Computed values

crystal; symmetry; system; theory; remark; result; lab value
SrPbZr3O8; Cm; -; HSE06+BSE; -; "binding energy of the lowest direct exciton 0.577 eV; energy of the lowest bright exciton 4.340 eV; refractive index at 589 nm with excitons 2.217"; -
Na3TaF8 (sodium octafluorotantalate); #15; external pressure of 8 GPa; evGW0+BSE; -; "binding energy of the lowest direct exciton 3.254 eV; energy of the lowest bright exciton 8.206 eV; refractive index at 589 nm with excitons 1.474"; -
BSiSbN4; #146; -; HSE06+BSE; -; "binding energy of the lowest direct exciton 0.883 eV; energy of the lowest bright exciton 3.407 eV; refractive index at 589 nm with excitons 2.094"; -
Cs2SrSe2O8; #166; -; HSE06+BSE; -; "binding energy of the lowest direct exciton 1.883 eV; refractive index at 589 nm with excitons 1.745"; -
BaMgSeSO8; #146; external pressure of 2.5 GPa; HSE06+BSE; -; "binding energy of the lowest direct exciton 2.032 eV; energy of the lowest bright exciton 5.694 eV; refractive index at 589 nm with excitons 1.758"; -
N (elemental nitrogen); #136; external pressure of 4 GPa; HSE06+BSE; -; "binding energy of the lowest direct exciton 4.385 eV; energy of the lowest bright exciton 7.474 eV; refractive index at 589 nm with excitons 1.531"; N2 (solid) at ambient pressure: refractive index = 1.22 (at 488 nm, 60 K)
ThZrTiO6; #8; [100] axis strained uniaxially by -0.8%; HSE06+BSE; doubtful; "binding energy of the lowest direct exciton 0.867 eV; energy of the lowest bright exciton 4.257 eV; refractive index at 589 nm with excitons 2.216"; -
MgC2 (magnesium dicarbide); #136; under biaxial strain of +1.5% in the (110) plane, other dimensions fixed; G0W0+BSE; -; "binding energy of the lowest direct exciton 0.523 eV; refractive index at 589 nm with excitons 2.003"; -
LuScC3N6; #146; -; HSE06+BSE; doubtful; "binding energy of the lowest direct exciton 0.903 eV; energy of the lowest bright exciton 3.687 eV; onset of strong absorption (10 per μm) 3.554 eV; reflectance at 589 nm 13.73 %; refractive index at 589 nm 2.178"; -
Be2Br3I; #8; -; HSE06+BSE; -; "binding energy of the lowest direct exciton 1.461 eV; energy of the lowest bright exciton 5.396 eV; refractive index at 589 nm with excitons 1.917"; -
ThTeF2; #59; -; HSE06+BSE; doubtful; binding energy of the lowest direct exciton 0.287 eV; -
MgCN2 (magnesium carbodiimide); #166; [0001] axis strained uniaxially by -2%; G0W0+BSE; -; "binding energy of the lowest direct exciton 1.176 eV; refractive index at 589 nm with excitons 1.912"; -